Simulation summary

cubic Laves phase YbFe<sub>2</sub>, neutral interstitial hydrogen atom (H<sub>i</sub>), periodic cell with 24 atoms | MVS (remark: 4f moments left out) | density of states within about 0.4 eV of the Fermi energy 0.962 states/eV per atom | spin polarization P close to the Fermi level -66.51 % | total spin magnetic moment of the cell 35.48 μB | maximum local spin moment 2.515 μB
Cd<sub>3</sub>S<sub>2</sub>Se(10-10) surface [P6<sub>3</sub>mc], 10.9 Å thin film | HSE | ionisation energy 6.3 eV
CoTi<sub>2</sub>Si<sub>2</sub>(100) surface [P4/mbm], 11.8 Å thin film | DFT-LDA | density of states within about 0.2 eV of the Fermi energy 0.539 states/eV per atom
Cu2SnBr6, neutral Sn-on-Cu antisite in a sheet, 36-atom cell | r²SCAN | z<sub>max</sub> − z<sub>min</sub> of the atomic positions 3.377 Å | mean radial displacement of the defect's first coordination shell (positive outward) 0.110 Å | largest host-atom relaxation distance 0.220 Å